## PtLi2Si [F-43m, No. 216]
r²SCAN results
volume: 12.6 Å^3/atom

## NbCuAgKSe4 [Ama2, No. 40]
r2SCAN+rVV10 results
volume: 27.0 Å^3/atom